Calculated properties

## Sc2As (space group P4/nmm)
PBEsol results
remark: without LO-TO splitting
highest-frequency Γ mode without LO–TO splitting: 299 1/cm

## NiIr2La2 (space group Immm), +3% biaxial strain in the (001) plane
PBEsol results
remark: without LO-TO splitting
highest-frequency Γ mode without LO–TO splitting: 196 1/cm

## LaFe2In2B (space group P4/mmm)
PET-OMat-S (machine-learned potential) results
remark: without LO-TO splitting
highest-frequency Γ mode without LO–TO splitting: 459 1/cm

## Fr2TlScCl6 (space group Fm-3m)
PBE0-1/3 results
remark: without LO-TO splitting
highest-frequency Γ mode without LO–TO splitting: 291 1/cm

## CaPbScIn (space group F-43m)
LDA results
remark: without LO-TO splitting
highest-frequency Γ mode without LO–TO splitting: 189 1/cm

## PdLaSi (space group P-6m2)
HSE06 results
remark: without LO-TO splitting
highest-frequency Γ mode without LO–TO splitting: 301 1/cm

## NiMnCo2B2 (space group Fmm2), +2.25% shear strain between [001] and [100]
PBEsol results
remark: without LO-TO splitting
highest-frequency Γ mode without LO–TO splitting: 563 1/cm

## Al3GaO6 (space group Pc)
r²SCAN results
remark: without LO-TO splitting
highest-frequency Γ mode without LO–TO splitting: 795 1/cm